Simulation summary

Within LAK ΔSCF on r2SCAN geometries, an O atom (neighbours Ga at 1.87 Å (which has 4 O), Ga at 1.96 Å (4 O), In at 2.18 Å (5 O); 2.03 Å from the defect) at an O vacancy holding one H (charge +1; as H on metal; the missing O was bonded to 1 In, 2 Ga and 1 Zn; nearest metals Ga at 2.0 Å, Ga at 2.2 Å, Zn at 2.2 Å, In at 2.6 Å and Ga at 2.9 Å) in a-InGaZnO (In:Ga:Zn = 2:3:1) (remark: not checked against measurements; a learned potential made the glass; includes a lasting rearrangement of the glass; without the cell's charged background, about 0.2 eV higher per unit of positive charge) is found to have a ΔEB(O 1s) with respect to the pristine-film O average of 0.69 eV.
Within HSE06 on r2SCAN geometries, glide on (111) with slip vector 1/2[1-10] in cadmium(II) telluride in F-43m (shuffle plane, 2% in-plane biaxial compression) (remark: not checked against measurements) is found to have an unstable SFE with out-of-plane relaxation only of 476 mJ/m².
Within r2SCAN+rVV10, Er-substituted wurtzite AlN (50% cation-site substitution) (stress-free, Al24Er24N48 SQS supercell, one configuration) (remark: this method missed its lab check) is found to have a thickness coupling coefficient kt² of 23.2 %.
an isolated neutral Ar–Os atom pair (lowest electronic state found, positive when Os carries the partial positive charge) was studied in scalar-relativistic r2SCAN, where its μ(R = 1.3 Å) equals 0.48 D, its μ(R = 1.4 Å) equals 0.18 D, its μ(R = 1.5 Å) equals -0.16 D, its μ(R = 1.6 Å) equals -0.25 D, its μ(R = 1.8 Å) equals -1.00 D and its μ(R = 2 Å) equals -3.44 D.